crystal & symmetry & case & functional & calculated smallest valence-to-conduction band gap at the same k-point [eV] \\
\hline
HfZr2TiO8 & C222 & -3% biaxial strain in the (001) plane & GGA-PBEsol & 2.907 \\
MgZn$_2$S$_3$ & P3m1, No. 156 & - & revPBE & 2.394 \\